First-principles data

* clean (1̄11)-oriented monoclinic ZrO₂ surface, Cl atom (bonded to Ta; Cl-Ta 2.31 Å; one of 2 alike) of intact adsorbed TaCl5, adsorbed at an areal density of 0.75/nm²: HSE06 ΔSCF on r2SCAN+rVV10 geometries (remark: its lab check passed, but had no case like this) Cl 2p3/2 binding energy (referenced to the vacuum level of the adsorbate-free surface, calibrated to one measured line) 204.12 eV
* BPSG oxide with atomic ratios B/Si = 3/14 and P/Si = 2/14 (simulation cell Si₂₈B₆P₄O₇₅), reaction P-O + H2S → P-SH + H-O of one molecule with one P-O bond, for one 1.59 Å bond taken as typical, with O (linking 1 P and 1 Si at 129°) displaced from the attacked P (4-fold coordinated by O): PBE0-D3(BJ) on r2SCAN+rVV10 geometries (remark: the same calculation in r2SCAN+rVV10 missed its lab check on reaction energies; the glass is a bond-switching model) product-state energy with the free molecule plus empty glass as the zero of energy (negative = more stable) 0.61 eV
* the product complex of the gas-phase protolysis Rh(hfac)(CO)2 + HI → RhI(CO)2 + Hhfac, singlet; Hhfac: hexafluoroacetylacetone (enol), hfac: hexafluoroacetylacetonate: PBE0-D3(BJ)//ωB97X-D3(BJ) (remark: not checked against measurements) ΔH_298 with respect to the isolated reactants -37.7 kJ/mol
* AlTa₂C (P6₃/mmc), Rh diffusion via vacancies, on the Al sublattice, in a pair with one Al vacancy: r²SCAN (remark: this method missed its lab check) diffusion activation energy at constant vacancy concentration 0.96 eV
* Si(111):Br with one Br per top Si, etch step (*Si)3SiBr + Cl(g) → Si-Cl-Si, with the radical bridging the two atoms whose bond has parted (Cl• breaking the Si-Si back bond), in-plane supercell area: 1.15 nm2: rev-vdW-DF2//r2SCAN+rVV10 (remark: r2SCAN+rVV10 missed its lab check on barriers; a higher saddle may lie on the way; a lower path may exist; any barrier to the etchant's arrival is left out; semilocal DFT tends to lower or remove radicals' barriers; the gas has taken charge in one state, which semilocal DFT tends to put too low; the saddle covers only a later part of the step) E_a from the adsorbed state 1.04 eV
* the reaction CHNH* → HCN* + H* on Al-terminated NiAl(100): optB88-vdW//rev-vdW-DF2 (remark: not checked against measurements) ΔE_rxn (species adsorbed separately) 0.31 eV
* transition structure for formation of Ta(CH₃O)(CH₃)₄ and Al(CH₃O)(CH₃)₂ via gas-phase ligand exchange of Ta(CH₃O)₂(CH₃)₃ with Al(CH₃)₃, singlet pathway: ωB97X-D3(BJ) distance between the Al and O atoms of the bond being made 2.83 Å, MBO of the forming Al–O bond 0.05
* amorphous In-Ga-Zn oxide (In:Ga:Zn = 1:4:1), Ga atom (bonded to 4 O; 3.05 Å from the defect) at an O vacancy with one H 2.5 Å away (charge +1; as H on metal; the missing O was bonded to 3 Ga; the metals nearest to the vacant site are Ga at 1.8 Å, Ga at 2.2 Å, Ga at 2.3 Å, Zn at 2.8 Å and Ga at 3.1 Å): LAK on r2SCAN geometries (remark: such values missed their lab check; a learned potential made the glass) ⁷¹Ga quadrupolar coupling constant C_Q -14.2 MHz